Calculated properties

r²SCAN gives Na5Li2Te2 (sodium lithium telluride) (space group No. 129) a ΔR between polarizations at 800 nm of 14 points.
GGA-PBEsol gives the Li-Pt-Al compound LiPt2Al4 (space group No. 166) (wavelength: 800, thickness: 10) a ΔR between polarizations at 800 nm of 2 points.
r²SCAN predicts that Ca2Al3Hf18N23 (calcium aluminum hafnium nitride) (space group No. 160) (wavelength: 800, thickness: 10) has a ΔR between polarizations at 800 nm of 0 points.
r²SCAN predicts that AlHf7N8 (aluminum hafnium nitride) (space group No. 156) has a ΔR between polarizations at 800 nm of 2 points.
GGA-PBEsol predicts that half-Heusler MgCuSn (wavelength: 800, thickness: 10) has a ΔR between polarizations at 800 nm of 0 points.